[r²SCAN+SOC] Pt2Ni3Pb4 in P3m1: average DOS within approximately ±0.2 eV of the Fermi level = 0.515 states/eV per atom